## La2CuGaSe5 (Cmc21)
r2SCAN+rVV10 results
number of electrons in occupied 5d states per La atom: 1.8
number of electrons in occupied 4f states per La atom: 0.2
band center ε_4f − E_VBM of occupied La states: -1.65 eV
number of electrons in occupied 3d states per Cu atom: 9.7
band center ε_3d − E_VBM of occupied Cu states: -1.85 eV
number of electrons in occupied 4s states per Ga atom: 1.0